With HSE06, we obtain for YCuMnTe3 in Cmcm (remark: doubtful: it includes the strain energy of another functional's geometry) a formation energy of -0.9 eV per atom.
Calculations on titanium ditelluride (TiTe₂) in P6₃mc with vdW-DF-cx (remark: doubtful: it includes the strain energy of another functional's geometry) yield a formation energy of -0.7 eV per atom. As measured, TiTe2 (P-3m1) has a formation enthalpy of -50.9 kcal/mol.
With HSE06, we obtain for In₄PAs₂Sb in I4̄2m (remark: doubtful: it includes the strain energy of another functional's geometry) a formation energy of -0.3 eV per atom.
With r²SCAN, we obtain for Sn₅Ge₃O₈ in Pmm2 (remark: doubtful: it includes the strain energy of another functional's geometry) a formation energy of -1.3 eV per atom.
With HSE06, we obtain for Cd₃HgSSe₃ in Amm2 a formation energy of -0.6 eV per atom.
Calculations on Ni10Au2InCo3 in Pmmm with PBEsol yield a formation energy of 0.1 eV per atom.
Calculations on Zr2Ir2SiGe in Pmn21 with HSE06 yield a formation energy of -1.2 eV per atom.
Calculations on CoPt₃ in Pmmm with OFR2 (remark: doubtful: it includes the strain energy of another functional's geometry) yield a formation energy of 0.0 eV per atom.
With BEEF-vdW, we obtain for Pb4SnSe4Te in Cm (remark: doubtful: it includes the strain energy of another functional's geometry) a formation energy of -0.5 eV per atom.
With r2SCAN+D3(BJ), we obtain for La₃ScO₆ in Amm2 a formation energy of -3.7 eV per atom.
With vdW-DF3-opt1, we obtain for LiAl3Cu12 in Im-3m (remark: doubtful: it includes the strain energy of another functional's geometry) a formation energy of -0.2 eV per atom.
Calculations on CsRb₂I₃Br₆ in C2/m with r²SCAN yield a formation energy of -1.2 eV per atom.
With PBEsol, we obtain for In₆N₃PAs₂ in P31m a formation energy of 0.1 eV per atom.
Calculations on VWPd₄ in P4/mmm with r²SCAN yield a formation energy of -0.1 eV per atom.
With PET-MAD-S 1.6+D3(BJ) (machine-learned potential), we obtain for a nanosheet of gamma-indium monoselenide in R3m (1 layer) a formation energy of -0.6 eV per atom.
Calculations on BaPd₂Al₅ in Immm with r²SCAN yield a formation energy of -0.6 eV per atom.
With r2SCAN+rVV10, we obtain for Sc₂Rh₄ZnAgB in I4mm (remark: doubtful: it includes the strain energy of another functional's geometry) a formation energy of -0.7 eV per atom.
With r²SCAN, we obtain for La₅AuSn₂ in Pbam a formation energy of -0.8 eV per atom.
With r2SCAN+D3(BJ)-ATM, we obtain for Si₂SSe₃ in Cm (remark: doubtful: it includes the strain energy of another functional's geometry) a formation energy of -0.6 eV per atom.
With PBEsol, we obtain for FeMn2Pd2Ni3 in P2/m (remark: not the ground state) a formation energy of 0.0 eV per atom.
With PBEsol, we obtain for LiY3 in P63/mmc a formation energy of 0.2 eV per atom.
With r2SCAN+rVV10, we obtain for MgSc₅N₆ in C2/m a formation energy of -1.9 eV per atom.
Calculations on Ti₃Ni₅ in Amm2 with PBEsol yield a formation energy of -0.4 eV per atom.
With r2SCAN+SOC, we obtain for Pd₃AuIn in Cmcm (remark: doubtful: it includes the strain energy of another functional's geometry) a formation energy of -0.3 eV per atom.